linear response in PBEsol, with spin-orbit coupling run on Ta2Se (P4/nmm, No. 129) finished: electron-phonon coupling constant λ including spin-orbit coupling = 0.72